{"formula": "InGeS3", "sg": "C2/m, no. 12", "xc": "r2SCAN+rVV10", "elastic constant (C46) [GPa]": 3.9}
{"formula": "La2HfO5", "sg": "Cmcm, no. 63", "xc": "r²SCAN", "elastic constant (C44) [GPa]": 41.0, "elastic constant (C55) [GPa]": 41.6, "elastic constant (C66) [GPa]": 1.5}